First-principles data

r2SCAN gives CaTiB2O6 (C2/c, no. 15) a mass density of 3.75 g/cc, a decomposition energy ΔE_d (compound minus competing phases) of 57 meV atom⁻¹ and a crystal binding energy relative to isolated atoms of 6.61 eV per atom.